Calculated properties

Within r²SCAN, NbPd7 [C2/m] is found to have a calculated E$_{gap}$ of 0.0 eV.
Within HSE06, MgScAlO4 [P21/m] is found to have a calculated E$_{gap}$ of 6.1 eV.